Calculated properties

Ge-Ge bond of the germanium cluster model Ge(OH)3-GeH3 undergoing oxidation by H2O2 plus NH3 in aqueous solution, 3 further explicit waters, etchant at 1 mol/L, its parts already together, multistep oxidation by ωB97M-V/SMD//B3LYP-D4 (remark: this method missed its lab check) => electronic complexation energy (reactant complex minus separated reactants) -42.1 kJ/mol, electronic energy change from the isolated reactants to the first TS (germanium–oxygen bond formation and hydrogen transfer) -20.2 kJ/mol, ΔEel(separated reactants → intermediate adduct) -40.9 kJ/mol, electronic energy of the product complex relative to the isolated reactants -415.4 kJ/mol
amorphous InGaO_x (In/Ga = 1/2), O atom (bonded to 1 In and 2 Ga; 2.68 Å from the defect) at an O vacancy (charge 0; the missing O was bonded to 3 Ga; nearest metals Ga at 1.5 Å, Ga at 1.6 Å, Ga at 2.6 Å, In at 3.1 Å and Ga at 3.4 Å) by DFT-r2SCAN (remark: such values missed their lab check; a learned potential made the glass) => C_Q(¹⁷O) 5.37 MHz, quadrupole asymmetry parameter η 0.43
clean Cu(110), band of the symmetric Cu-Cl stretch of Cl bonded to two Cu (one mode per cell) at the reacting site after the step MoO2Cl2 → MoO2Cl* + Cl*, 1.1 nm² cell by DFT-PBEsol (remark: the product may have lower forms) => mean length of the bonds involved in the stretch 2.219 Å
reaction Hf(CH3)2Cp2(g) + 1/3 Si3H8(g) → HfSi(s) + 2 CpH(g) + 1/2 C2H4(g) + 1/3 H2(g) + CH4(g) by rev-vdW-DF2 (remark: this method missed its lab check, putting depositions too far uphill) => electronic reaction energy ΔEr 0.35 eV, ΔrG at 200 °C, pi = 1 bar for every gas -1.17 eV, ΔrG at 300 °C, pi = 1 bar for every gas -1.49 eV, ΔrG at 400 °C, pi = 1 bar for every gas -1.80 eV
amorphous In-Ga-Zn oxide (In:Ga:Zn = 2:1:3), O atom (bonded to 1 In, 1 Ga and 2 Zn; to 1 In, 1 Ga and 1 Zn without the defect; 2.58 Å from the defect) at interstitial H (charge -1; as a hydroxyl; nearest metals Zn at 2.4 Å, Ga at 2.5 Å, Ga at 2.5 Å, Ga at 2.6 Å and Zn at 3.3 Å) by DFT-r2SCAN (remark: not checked against measurements; a learned potential made the glass; metals trap two of the electrons, and in HSE06 such forms are almost never as stable as charge +1; includes a lasting rearrangement of the glass; without the cell's charged background, about 0.2 eV higher per unit of positive charge; with the core hole its sign may differ) => initial-state oxygen 1s core-electron binding energy minus its mean value in the film without defects -0.41 eV, initial-state oxygen 1s core-electron binding energy minus that of the same atom without the defect -0.33 eV
O vacancy with added 2 Cl near the interface of SiO2 on Si(001) (model 2), 0.8 Å into the Si from interface 1 by DFT-r2SCAN (remark: one site in one model; includes a wider rearrangement of the stack; not checked against measurements) => energy of passivation with Cl2 molecules as the source or sink of atoms (EF midway between the Si VBM and CBM, negative if exothermic) -3.03 eV, passivation reaction energy (negative if exothermic) from 2 HCl, releasing H2 (Fermi level at mid-gap of Si) -1.10 eV
single Ta_Ti substitutional defect in the first atomic layer of C54-TiSi2(131) with mixed Si/Ti termination, axes a < b < c by rev-vdW-DF2 (remark: this method missed its lab check on pure metals) => ΔE_sub (Ta from Ta(s), Ti to Ti(s)) 0.87 eV, seg. energy (ref. like site at depth 4.6 Å, negative favors this site) 0.64 eV
Ca-substituted polar orthorhombic Hf0.5Zr0.5O2 with Ca on 6.25% of cation sites and 3.12% of the O sites vacant to compensate it, clamped to the polar phase's (001) plane at +2% biaxial strain, in its own lowest orientation, one quasi-random Hf15Zr15Ca2O62 cell by DFT-PBEsol (remark: not checked against measurements) => calculated band gap (counting any defect levels) 3.57 eV
hydroxylated β-Ga2O3(010) (5.8 terminal OH/nm², 5.8 bridging OH/nm²), O atom (in C2H6GaO3; bonded to O and C) of the adsorbed product of the step O-GaMe2* + O3 → O-GaMe(OOOMe)* (earlier: GaMe3 binds at O-H and loses Me as CH4), coverage 0.73 per nm² by r2SCAN ΔSCF on r2SCAN+rVV10 geometries (remark: not checked against measurements; the product may have lower forms) => O 1s initial-state shift vs O bound to O in gaseous O3 -0.98 eV
anatase titanium dioxide (space group I41/amd), Fe(Ti), net spin 5 μB at charge -1 and 4 μB at charge -2 by DFT-HSE06 (remark: such energies were too low in their lab check) => vertical optical transition energy for electron ionization at q = -2 0.78 eV
In_2 cluster on α-cristobalite SiO2(101) (2.4 OSiMe3/nm², 2.4 OH/nm²), lowest form found, unreacted with the surface by DFT-PBEsol (remark: the same calculation in r2SCAN+rVV10 missed its lab check; an atom lies within the surface; includes the cost of raising sunken adatoms to the surface) => energy per atom to break the cluster up completely into isolated adatoms on the surface 0.36 eV, detachment energy of one atom to an isolated adatom 0.72 eV
pristine GaN(10-10), ordered monolayer of the carboxylic acid C12H24O2 (R-COOH → RCOO* + H*, R = undecyl, H* on a surface anion), 2.43 molecules per nm², 2 per cell by BEEF-vdW on rev-vdW-DF2 geometries (remark: this kind of calculation missed its lab check; such changes were mostly too negative) => ΔΦ (vacuum level shift, no band bending) -0.98 eV